Computed values

compound  case  method  remark  result
bare Ru(0001) versus amorphous TiO2 with 4.1 OH per nm²  initial uptake of bis(2,4-dimethylpentadienyl)ruthenium with no inhibitor, precursor at 10 Pa  transition-state theory on r2SCAN+rVV10 (no better than guessing on published processes)  this method missed its lab check on sticking probabilities; first steps on ideal surfaces, not a film's selectivity; one patch of a glass that a learned potential made; this approach missed its lab check on selectivity; uptake on Ru(0001) may be too high  log10 of the uptake rate on Ru(0001) over that on TiO2 (250 °C) 3.7; log10 of the uptake rate on Ru(0001) over that on TiO2 (350 °C) 2.9
crystalline Si3Ge (P-4m2) with 2.5×10²⁰ cm⁻³ of B impurities at 2.08% Ge-site occupancy  ordered alloy, periodic array of neutral dopants, at the undoped r2SCAN lattice, no spin-orbit coupling  LAK on r2SCAN geometries  not checked against measurements  shift of the valence band edge on doping (aligned at the host's cores) 0.028 eV; spectral weight kept by the valence band edge 99 %; share of the valence band edge on B 0.9 %; shift of the conduction band edge on doping (aligned at the host's cores) 0.025 eV; spectral weight kept by the conduction band edge 99 %; share of the conduction band edge on B 0.2 %
gaseous MoH2(OSi(OH)3)Cp  -  ωB97X-D3(BJ)  -  dipole moment 2.49 D
otherwise hydrogen-terminated Si(110) surface  reaction SiHCl3(g) → SiHCl2* + Cl* (dissociative adsorption) at two top atoms that surface each other across a trough (bare Si and bare Si), 1.25 nm² cell  transition-state theory on HSE06-D3(BJ)//r2SCAN+rVV10  r2SCAN+rVV10 missed its lab check on barriers  log10 of the rate constant of crossing the barrier in s⁻¹ (from the adsorbed state, 800 °C) 10.7; log10 of the rate constant of crossing the barrier in s⁻¹ (from the adsorbed state, 1000 °C) 10.9